HfZnGa2 [P4/mmm]
functional: r²SCAN
resistivity at 300 K: 8 μΩ cm

HfTiMoCu [P4mm]
functional: GGA-PBEsol
resistivity at 300 K: 27 μΩ cm

ZnV4GaC2 [P-6m2, #187], using the MgV4GaC2 cell parameters
functional: r²SCAN
resistivity at 300 K: 53 μΩ cm

W2C [Pnnm]
functional: GGA-PBEsol
resistivity at 300 K: 19 μΩ cm
observed: W2C (Fe2N type, P63/mmc): resistivity = 81 μΩ cm

Ni4ZnAl3 [P4/mmm]
functional: r²SCAN
resistivity at 300 K: 7 μΩ cm

Nb4RuAlN2 [P-6m2, #187]
functional: r²SCAN
resistivity at 300 K: 87 μΩ cm

LaTiCu2Ga [I-4m2, #119]
functional: GGA-PBEsol
remark: doubtful
resistivity at 300 K: 87 μΩ cm

ordered Sr0.5Ca0.5Ag [Fm-3m, #225]
functional: r²SCAN
resistivity at 300 K: 15 μΩ cm

AlB2-type TiB2 [P6/mmm]
functional: r²SCAN
resistivity at 300 K: 7 μΩ cm
observed: resistivity = 9 μΩ cm (298 K, probably sintered sample)

Pt7Ga [Fm-3m], on the lattice of Rh7Ga
functional: r²SCAN
resistivity at 300 K: 13 μΩ cm

Ti2V2W3 [R-3m, #166]
functional: GGA-PBEsol
resistivity at 300 K: 27 μΩ cm

ZrNbSe4 [I-4m2], -1.5% uniaxial strain along [001], other dimensions held
functional: GGA-PBEsol
resistivity at 300 K: 121 μΩ cm

Nb4TiCN4 [P-6m2]
functional: r²SCAN
resistivity at 300 K: 35 μΩ cm

Nb3N2 [R-3c, #167]
functional: GGA-PBEsol
resistivity at 300 K: 41 μΩ cm

TiRuPdGa [I-4m2]
functional: GGA-PBEsol
resistivity at 300 K: 21 μΩ cm

body-centered cubic Ta
functional: GGA-PBEsol
resistivity at 300 K: 13 μΩ cm
observed: resistivity = 12.45 μΩ cm (293 K)